compound, symmetry, functional, N(E) within ~0.4 eV of EF [states/eV per atom], mixing enthalpy with respect to Imm2 In₂Te₃ and Imm2 In₂S₃ [meV/atom], Γ-point frequency of the computational cell's topmost phonon branch [cm^-1]
In₂TeS₂, Imm2, PBE, 0.159, 16.55, 275.6